Simulation summary

Q: What does HSE06 on r2SCAN geometries give for an O atom (bonded to 2 In and 1 Ga; 3.65 Å from the defect) at interstitial H (charge +1; as a hydroxyl; nearest metals Ga at 2.5 Å, In at 2.6 Å, In at 2.8 Å, Zn at 2.8 Å and Ga at 2.8 Å) in a-InGaZnO4 (remark: such values missed their lab check; a learned potential made the glass)?
A: The nuclear quadrupole coupling constant C_Q of ¹⁷O is 5.30 MHz.